Task: estimate the r²SCAN+rVV10 result for InGaS3 (P-3m1, #164).
Answer: net magnetic moment 0.00 μB/atom

Q: What does G0W0 from r²SCAN give for HgGa2SeS3 (P2)?
A: The theoretical band gap by G0W0 is 2.58 eV.

Q: What does HSE06+D3 give for InIO5 (C2/c, #15)?
A: The net magnetic moment is 0.00 μB/atom.

Task: estimate the r²SCAN result for Li2Ni2O3 (R-3m, #166).
Answer: volume 8.4 Å³/atom